Calculated properties

1. Si(100)-(2×1), with one OH and one H on each dimer, and every OH on the same side of the row, after replacing 2.5 OH per nm² by F, removal of one surface atom as SiF(g), 1.18 nm² cell: RPBE//r2SCAN+rVV10 (remark: not checked against measurements; an upper bound) removal energy of the most easily removed site found, with surface species providing any ligands 5.25 eV
2. Al(100) + 18.9 Cl/nm² (adsorbed on the bare surface), removal of one surface atom as AlCl(g), 1.27 nm² slab cell: RPBE//r2SCAN+rVV10 (remark: not checked against measurements; a rebuilt layer, which a real surface needn't reach; an upper bound) removal energy of the most easily removed site found, with surface species providing any ligands -0.94 eV
3. initially bare Si0.5Ge0.5(100), with buckled dimers (p(2×2)), after adsorbing 3.3 HCl per nm², removal of one surface atom as GeH(g), 1.23 nm² slab cell: rev-vdW-DF2//r2SCAN+rVV10 (remark: not checked against measurements; an upper bound; one random arrangement of the alloy) removal energy of the most easily removed site found, with surface species providing any ligands 5.24 eV
4. Cu(110) + 2.8 O/nm² (adsorbed on the bare surface), removal of one surface atom as Cu(g), 0.72 nm² slab cell: r2SCAN+rVV10 (remark: not checked against measurements; a rebuilt layer, which a real surface needn't reach; an upper bound) removal energy of the most easily removed site found, with surface species providing any ligands 4.38 eV